Computed values

Crystal, Space group, Functional, Volume [A^3/atom]
Hg1 Zn3, P63/mmc, r2SCAN+rVV10, 16.8